Simulation summary

Sr4BiSe2I (I4/mmm), Na_{Sr} defect | r²SCAN, against HSE06's band edges | acceptor transition level relative to the valence band maximum 0.23 eV | distance of the deepest charge transition level from the closer band edge 0.23 eV | defect luminescence band maximum 0.95 eV
KCuZnTiSe3S (Ama2), P_{S} defect | r²SCAN, against HSE06's band edges | acceptor transition level relative to the valence band maximum 0.60 eV | distance of the deepest charge transition level from the closer band edge 0.60 eV | photon energy at the acceptor emission maximum 1.58 eV | classical capture barrier 2.02 eV
ZnGa2SnN4 (Pc), Zn on Ga's site | r²SCAN, against HSE06's band edges | acceptor transition level relative to the valence band maximum 0.22 eV | distance of the deepest charge transition level from the closer band edge 0.22 eV
CsLaMgTe2S (Cmc2_1), Li_{Mg} defect | r²SCAN, against HSE06's band edges | acceptor transition level relative to the valence band maximum 0.80 eV | distance of the deepest charge transition level from the closer band edge 0.80 eV | photon energy at the acceptor emission maximum 1.48 eV | classical capture barrier 0.84 eV
ZnBe2S3 (Cmc2_1), P_{S} defect | r²SCAN, against HSE06's band edges | acceptor transition level relative to the valence band maximum 1.20 eV | distance of the deepest charge transition level from the closer band edge 1.20 eV | photon energy at the acceptor emission maximum 3.00 eV | classical capture barrier 4.11 eV
GaWO4F (C2/c), H_{i} defect | r²SCAN, against HSE06's band edges | acceptor transition level relative to the valence band maximum 4.62 eV | defect formation energy of the +1 hydrogen interstitial at the valence band edge with respect to gaseous H2 -2.62 eV
BaNb2O4 (Cmm2), H_{i} defect | a hydrogen-like model (on r²SCAN's band mass) (remark: a hydrogen-like estimate) | acceptor transition level relative to the valence band maximum 0.04 eV | distance of the deepest charge transition level from the closer band edge 0.04 eV
Al7Si28BC28N8 (P3m1), Sc on Si's site | r²SCAN, against HSE06's band edges | acceptor transition level relative to the valence band maximum 0.75 eV | distance of the deepest charge transition level from the closer band edge 0.75 eV | photon energy at the acceptor emission maximum 1.59 eV | classical capture barrier 1.49 eV